ordered Sn0.25Si0.75 (space group #146) | r2SCAN+rVV10 | calculated maximum bandgap in the neighbourhood of the Fermi energy: 0.453 eV | calculated energy of the lowest unoccupied state relative to the highest occupied state: 0.453 eV
ordered WS1.5Se0.5 (space group #156) | HSE06 hybrid DFT | calculated maximum bandgap in the neighbourhood of the Fermi energy: 1.537 eV | calculated energy of the lowest unoccupied state relative to the highest occupied state: 1.537 eV